| Crystal | Space group | Case | Functional | Result |
|---|---|---|---|---|
| Pd4ScSb | C2/m | Sb-121 Mossbauer data | r2SCAN | isomer shift against InSb (Sb) 2.08 mm/s; quadrupole coupling (Sb) 4.90 mm/s; field gradient Vzz (Sb) -11.2 ×10²¹ V/m²; field gradient's asymmetry (Sb) 0.73 |
| Zn3Sb2(NH3)12S8·2NH3 | P-1 | 121Sb Mössbauer spectrum | r2SCAN+rVV10 | isomer shift against InSb (Sb) 2.92 mm/s; quadrupole coupling (Sb) -3.93 mm/s; field gradient Vzz (Sb) 8.97 ×10²¹ V/m²; field gradient's asymmetry (Sb) 0.52 |
| BiRuSbO6 | P-31c | 121Sb Mössbauer spectrum | r2SCAN | isomer shift against InSb (Sb) 6.56 mm/s; quadrupole coupling (Sb) -2.22 mm/s; field gradient Vzz (Sb) 5.07 ×10²¹ V/m²; field gradient's asymmetry (Sb) 0.00 |
| La3Sb2S | Immm | Sb-121 Mossbauer data | r2SCAN+rVV10 | isomer shift against InSb (Sb) 1.08 mm/s; quadrupole coupling (Sb) 0.34 mm/s; field gradient Vzz (Sb) -0.77 ×10²¹ V/m²; field gradient's asymmetry (Sb) 0.88 |
| TlSbC2O6 | C2/c | Sb-121 Mossbauer data | r2SCAN+rVV10 | isomer shift against InSb (Sb) -7.03 mm/s; quadrupole coupling (Sb) 13.24 mm/s; field gradient Vzz (Sb) -30.2 ×10²¹ V/m²; field gradient's asymmetry (Sb) 0.48 |
| BiAu4Sb | Amm2 | Sb-121 Mossbauer data | r2SCAN | isomer shift against InSb (Sb) -1.99 mm/s; quadrupole coupling (Sb) -2.42 mm/s; field gradient Vzz (Sb) 5.51 ×10²¹ V/m²; field gradient's asymmetry (Sb) 0.63 |
| SnSr4SbO | Cmcm | Sb-121 Mossbauer data | r2SCAN+rVV10 | isomer shift against InSb (Sb) 1.44 mm/s; quadrupole coupling (Sb) 0.70 mm/s; field gradient Vzz (Sb) 1.60 ×10²¹ V/m²; field gradient's asymmetry (Sb) 1 |
| TlSbS2O8 | P-3 | Sb-121 Mossbauer data | r2SCAN | isomer shift against InSb (Sb) -13.07 mm/s; quadrupole coupling (Sb) 0.60 mm/s; field gradient Vzz (Sb) -1.36 ×10²¹ V/m²; field gradient's asymmetry (Sb) 0.00 |
| Fe2MnSb | Fm-3m | 121Sb Mössbauer spectrum | r2SCAN | isomer shift against InSb (Sb) 3.69 mm/s; quadrupole coupling (Sb) -0.95 mm/s; field gradient Vzz (Sb) 2.16 ×10²¹ V/m²; field gradient's asymmetry (Sb) 0.00 |
| C1b AuMnSb | - | Sb-121 Mossbauer data | r2SCAN | isomer shift against InSb (Sb) 0.28 mm/s; quadrupole coupling (Sb) -0.21 mm/s; field gradient Vzz (Sb) 0.47 ×10²¹ V/m²; field gradient's asymmetry (Sb) 0.00 |
| Li2SbSe3 | C2/m | 121Sb Mössbauer spectrum | r2SCAN | isomer shift against InSb (Sb) -3.98 mm/s; quadrupole coupling (Sb) -0.45 mm/s; field gradient Vzz (Sb) 1.02 ×10²¹ V/m²; field gradient's asymmetry (Sb) 0.22 |
| PdSrSb | I4_1md | Sb-121 Mossbauer data | r2SCAN+rVV10 | isomer shift against InSb (Sb) 1.41 mm/s; quadrupole coupling (Sb) 1.31 mm/s; field gradient Vzz (Sb) -2.98 ×10²¹ V/m²; field gradient's asymmetry (Sb) 0.66 |
| NiTi3Hf3Sb2 | P-62m | Sb-121 Mossbauer data | r2SCAN | isomer shift against InSb (Sb) 2.04 mm/s; quadrupole coupling (Sb) -2.63 mm/s; field gradient Vzz (Sb) 5.99 ×10²¹ V/m²; field gradient's asymmetry (Sb) 0.18 |
| Zn3Mg4Sb2O12 | C2/c | Sb-121 Mossbauer data | r2SCAN | isomer shift against InSb (Sb) 7.67 mm/s; quadrupole coupling (Sb) 3.02 mm/s; field gradient Vzz (Sb) -6.90 ×10²¹ V/m²; field gradient's asymmetry (Sb) 0.32 |
| Rh6LaSi3Sb | P-6m2 | Sb-121 Mossbauer data | r2SCAN | isomer shift against InSb (Sb) 2.85 mm/s; quadrupole coupling (Sb) -1.27 mm/s; field gradient Vzz (Sb) 2.90 ×10²¹ V/m²; field gradient's asymmetry (Sb) 0.00 |
| PtMgLiSb | F-43m | Sb-121 Mossbauer data | r2SCAN | isomer shift against InSb (Sb) 1.33 mm/s; quadrupole coupling (Sb) 0.00 mm/s |